First-principles data

NaInI4 (sodium indium iodide) (I-4) | r2SCAN+rVV10 | density: 3.97 g/cm³ | energy above competing phases: 45 meV/atom | cohesive energy: 2.45 eV/atom
ZrTi2S6 (zirconium titanium sulfide) (C2/m), no spin | r2SCAN+rVV10 | density: 3.42 g/cm³ | cohesive energy: 5.40 eV/atom
Li2Se2O5 (C2) | r2SCAN meta-GGA | density: 3.10 g/cm³ | energy above competing phases: 26 meV/atom | cohesive energy: 3.84 eV/atom
YGaI (yttrium gallium iodide) (P-3m1) | r2SCAN+rVV10 | density: 5.53 g/cm³ | energy above competing phases: -72 meV/atom | cohesive energy: 4.17 eV/atom | states at Fermi level: 0.21 per eV per atom
CdZrB2O6 (R-3c) | r2SCAN meta-GGA | density: 4.81 g/cm³ | cohesive energy: 6.31 eV/atom
ScGeS (P4/nmm) | r2SCAN meta-GGA | density: 4.56 g/cm³ | energy above competing phases: 138 meV/atom | cohesive energy: 4.94 eV/atom | states at Fermi level: 0.32 per eV per atom
Y7Ru2N4 (yttrium ruthenium nitride) (I4/mmm) | r2SCAN+rVV10 | density: 6.52 g/cm³ | energy above competing phases: 14 meV/atom | cohesive energy: 6.20 eV/atom | states at Fermi level: 0.30 per eV per atom
beta-SrCN2 (R-3m) | r2SCAN+rVV10 | density: 3.12 g/cm³ | energy above competing phases: -391 meV/atom | cohesive energy: 5.82 eV/atom
Y-Mg-Ga compound Y2MgGa2 (P4/mbm) | r2SCAN meta-GGA | density: 4.87 g/cm³ | energy above competing phases: 20 meV/atom | cohesive energy: 3.77 eV/atom | states at Fermi level: 0.56 per eV per atom
Ra-Ba-Hg compound Ra2Ba2Hg (Immm) | r2SCAN+rVV10 | density: 5.66 g/cm³ | cohesive energy: 1.91 eV/atom
Ti3Ba8SiS16 (Cm) | r2SCAN meta-GGA | density: 3.74 g/cm³ | energy above competing phases: -1 meV/atom | cohesive energy: 5.01 eV/atom
LiWN2H3 (P-6m2) | vdW-DF3-opt2 | density: 5.77 g/cm³ | energy above competing phases: 38 meV/atom